Simulation summary

1. SiC (F-43m), C vacancy in the core of the C-core 90° Lomer dislocation, Burgers vector 1/2⟨110⟩, line along ⟨110⟩, glide plane (001), core structure: 5/7 ring, one defect per 12.3 Å of line: r²SCAN (remark: the crystal between the cell's cores is strongly sheared) lowest-energy site to core center distance (q = +2) 2.7 Å, excess Voronoi volume of its most stable site in the clean dislocation core, for charge state +2 -13.3 %